First-principles data

crystal	symmetry	system	method	remark	result
(001)-cut slab of alpha-PbO<sub>2</sub>-type TiO<sub>2</sub> (Pbcn) with 6 cationic layers and vacuum on both sides	-	indexing cell 4.5 × 5.5 × 4.9 Å, surface cell 2×1, H<sub>2</sub>O coverage per face: 5 per 50 Å²	one-shot HSE06 on r2SCAN+rVV10 orbitals and geometries	not checked against measurements; some molecules are loosely bound and turn easily; sensitive to the arrangement of H; one-shot gaps come out too wide in this compound; the k-mesh can miss a band edge	electron affinity (from the bulk band edge, mean of both faces) 2.75 eV
restructured low-cristobalite SiO<sub>2</sub>(101) carrying NH<sub>2</sub>, after uptake of 2.5 HF nm⁻²	-	reaction HF(g) → HF(surface, split or whole), cell area 1.63 nm²	rev-vdW-DF2//r2SCAN+rVV10	not checked against measurements; the surface is metastable, as it has a lower form	mean reaction energy (from zero up to this coverage) -1.18 eV; mean reaction energy (from 1.2 per nm² up to this coverage) -1.28 eV
amorphous indium-zinc oxide (2:1 In:Zn)	-	In atom (bonded to 6 O; 3.71 Å from the defect) at an O vacancy holding one H (charge +1; as H on metal; the missing O was bonded to 3 In; nearest metals In at 2.0 Å, In at 2.3 Å, In at 2.4 Å, In at 3.1 Å and In at 3.2 Å)	HSE06 on r2SCAN geometries	such values missed their lab check, which had only other elements; a learned potential made the glass; the structure isn't a minimum in HSE06	quadrupole coupling C_Q of ¹¹⁵In 179 MHz
amorphous HfO<sub>2</sub> with 6.7 OH/nm²	-	reaction O-H* + ZrCp(NMe2)3 → O-Zr(C5H5)(NMe2)2* + HNMe2 (first ligand exchange), surface supercell of 1.19 nm²	RPBE//r2SCAN+rVV10	r2SCAN+rVV10 missed its lab check on barriers; a barrierless path may exist; one patch of a glass that a learned potential made; other bonds change too; the path ends above the lowest product, and the step's own rise may be far lower	overall barrier (largest rise from any state to a later one, desorption included) 0.93 eV
TaN	P-62m	C trapped at a vacancy of N, C next to 5 Ta, including the vacancy's formation, C taken from diamond, removed N referred to the pure element	RPBE on rescaled r2SCAN geometries	not checked against measurements	solution energy (without zero-point energy) 0.68 eV
amorphous indium-gallium oxide (1:1 In:Ga)	-	Ga atom (neighbours O at 1.83, 1.86, 1.86 and 1.89 Å; nearest metal Ga at 3.16 Å; 3.61 Å from the defect) at interstitial H (charge +1; as a hydroxyl; nearest metals Ga at 2.5 Å, In at 2.7 Å, In at 2.7 Å, Ga at 2.8 Å and In at 3.1 Å)	r²SCAN	not checked against measurements; a learned potential made the glass; without the cell's charged background, about 0.2 eV higher per unit of positive charge; with the core hole its sign may differ	initial-state Ga 1s binding-energy shift (relative to its element's mean in the defect-free film) 0.18 eV; initial-state Ga 1s binding-energy shift (relative to the same atom without the defect) 0.14 eV
one Co adatom at the A step of Zr(0001), the step with a square microfacet	-	-	PBEsol	the same calculation in r2SCAN+rVV10 missed its lab check on barriers; functionals disagree on its spin	hopping barrier on the upper terrace 0.419 eV; hopping barrier along the step's foot 0.705 eV; barrier for descending the step by exchange, from its upper edge 0.315 eV; Ehrlich-Schwoebel barrier by exchange (descent saddle less terrace saddle) -0.145 eV
CH<sub>3</sub>O* → HCHO* + H* on Al/Ru-terminated RuAl(110)	-	-	rev-vdW-DF2	-	C-H distance in the transition state (breaking bond) 1.49 Å; magnitude of the transition state's imaginary frequency (rigid slab) 795 cm-1; net Bader charge on the adsorbate in the transition state -0.80 e; zero-point correction to the forward barrier -0.15 eV
hydroxylated hexagonal La<sub>2</sub>O<sub>3</sub>(0001) surface at a coverage of 10.0 OH nm⁻²	-	C atom (in C2H3O2; bonded to 2 O and C) of reacted acetic acid (split into C2H3O2 (on La) and H (on O)), adsorbed at an areal density of 0.83/nm²	PBEsol ΔSCF on r2SCAN+rVV10 geometries	its lab check passed, but had no case like this; one of several forms of this termination; the surface is metastable, as it has a lower form; other products may be lower; a little less sure, as it converged slowly	core-level C 1s binding energy (from the vacuum level of the adsorbate-free surface, calibrated to one measured line) 292.31 eV
Zn<sub>2</sub>SnO<sub>4</sub> (P<sub>4122</sub>), with 6.25% of O replaced by Cl (3.1 × 10^21 cm^-3)	-	periodic array of neutral dopants, site beside 3 Zn and 1 Sn, at the undoped r2SCAN lattice, no spin-orbit coupling	TASK on r2SCAN geometries	the same calculation in HSE06 missed its lab check	optical effective mass along c (undoped host with as many electrons in rigid bands) 0.599 m_e; optical effective mass perpendicular to c (undoped host with as many electrons in rigid bands) 0.630 m_e
Si(100)-(2×1), with one NH2 and one H on each dimer, and every NH2 on the same side of the row	-	band of the Si-N stretch of NH2 bonded to Si (3 modes per cell) at the reacting site after the step N-H* + MoO2Cl2 → N-MoO2Cl* + HCl, 1.2 nm² cell	r2SCAN+rVV10	the product may have lower forms	harmonic wavenumber (intensity-weighted mean) 808 cm-1; harmonic wavenumber with D in place of H 761 cm-1
amorphous gallium-zinc oxide (1:1 Ga:Zn)	-	Zn atom (bonded to 5 O; 3.14 Å from the defect) at interstitial H (charge +1; as a hydroxyl; nearest metals Ga at 2.3 Å, Zn at 2.4 Å, Zn at 2.5 Å, Ga at 2.7 Å and Ga at 2.8 Å)	HSE06 on r2SCAN geometries	such values missed their lab check; a learned potential made the glass	quadrupole coupling C_Q of ⁶⁷Zn 19.2 MHz